DFT results

Si(001) contacted by PdSi, with interfacial Au by r2SCAN with HSE06 band edges (remark: this method failed its lab check) -> electron barrier 0.70 eV, hole barrier 0.42 eV
TaSi2(0001) on a La2O2Se(0001) substrate by r2SCAN+rVV10 with HSE06 band edges (remark: this method failed a lab check: a barrier's change between two metals on one substrate) -> electron barrier 0.93 eV, hole barrier 2.33 eV
a-Zr0.7Tb0.3O1.13N0.48 in contact with GaN by r2SCAN with hybrid band edges (remark: a learned potential made the glass; this method failed a lab check: barrier for electrons; 4f levels left out) -> electron barrier 0.927 eV
Al(111) on a MnPS3(001) substrate by r2SCAN+rVV10 with HSE06 band edges (remark: this method failed a lab check: a barrier's change between two metals on one substrate) -> electron barrier 0.57 eV, hole barrier 2.42 eV
YAg(110) on a HfS2(0001) substrate by r2SCAN+rVV10 with HSE06 band edges (remark: this method failed a lab check: a barrier's change between two metals on one substrate) -> electron barrier 0.21 eV, hole barrier 1.63 eV
SrO(001) with a Cr(110) overlayer by r2SCAN+rVV10 with HSE06 band edges -> electron barrier 1.93 eV
CuSe2(101) on an AlAs(100) substrate by r2SCAN+rVV10 with HSE06 band edges (remark: this method failed a lab check: a barrier's change between two metals on one substrate) -> electron barrier 1.13 eV, hole barrier 0.85 eV
O interstitial at the TiN(001)/Si(001) interface, impurity sheet density 1.35×10¹⁴ cm⁻² by HSE06 hybrid DFT (remark: an idealized interface; the same calculation in r2SCAN failed its lab check) -> electron barrier 0.67 eV, hole barrier 0.48 eV
C49-TiSi2 on CdS(0001) by r2SCAN with HSE06 band edges (remark: this method failed a lab check: a barrier's change between two contacts on one III–V crystal; this method failed a lab check: a barrier's change between two nitrides or other such compounds on Si or Ge) -> electron barrier 0.11 eV, hole barrier 2.05 eV
Ti3Cu4 on 3C-SiC(001) by r2SCAN with HSE06 band edges (remark: this method failed its lab check) -> electron barrier -0.25 eV, hole barrier 2.47 eV
Pmmn RuB2(110) on Pnma Sb2Se3(101) by r2SCAN+rVV10 with HSE06 band edges (remark: this method failed a lab check: a barrier's change between two metals on one substrate) -> electron barrier 0.74 eV, hole barrier 0.60 eV
Sc3Si5 on AlGaAs2(001) by r2SCAN with HSE06 band edges (remark: this method failed a lab check: a barrier's change between two contacts on one III–V crystal; this method failed a lab check: a barrier's change between two nitrides or other such compounds on Si or Ge) -> electron barrier 0.82 eV, hole barrier 0.92 eV
AlN(10-10) contacted by TiRe by r2SCAN with HSE06 band edges (remark: this method failed its lab check) -> electron barrier 2.41 eV, hole barrier 3.20 eV
TiN(100) on a Tl2PtCl6(100) substrate by r2SCAN+rVV10 with HSE06 band edges (remark: this method failed a lab check: a barrier's change between two metals on one substrate) -> electron barrier 0.48 eV, hole barrier 2.08 eV
P63/mmc AuSn(10-11) on P-3m1 PtS2(0001) by r2SCAN+rVV10 with HSE06 band edges (remark: this method failed a lab check: a barrier's change between two metals on one substrate) -> electron barrier 0.42 eV, hole barrier 0.78 eV
Si(001) contacted by TiSi, with interfacial Li by r2SCAN with HSE06 band edges (remark: this method failed its lab check) -> electron barrier 0.34 eV, hole barrier 0.78 eV